DFT results

Task: estimate the PBE+D3(BJ) result for HfSnS4 (space group P-3m1).
Answer: mass density 5.322 g/cm^3, average nearest-neighbor distance 2.561 Å, lattice constant a 3.636 Å, unit cell dimension c 11.60 Å and mean distance between the hafnium site and the 6 closest atoms 2.548 Å